Calculated properties

Within r2SCAN, Sc5IrZn4 (P4/mmm) is found to have a resistivity times mean free path along worst axis of 13.8 ×10⁻¹⁶ Ω m².